First-principles data

We ran r2SCAN on AgRu₇ [P4/mmm] (remark: without LO-TO splitting) and found that its top optical phonon is 240 cm⁻¹. When LiCaSeCl [R3m] is calculated with PET-OMAD-S (machine-learned potential) (remark: without LO-TO splitting), the top optical phonon is 351 cm⁻¹.